DFT results

1. TaNb3As2P2 (Cm): DFT (r2SCAN) a-axis length 12.07 Å, b-axis length 3.391 Å, lattice constant c 6.796 Å, mass per unit volume 8.346 g/cm3, nearest-neighbor distance averaged over all atoms 2.554 Å, β (conventional cell) 106.2 °
2. Hf2ZrSiC4 (P3m1), P3m1 order with 10% unlike pairs: RS-DDH+SOC calculated bandgap energy 1.54 eV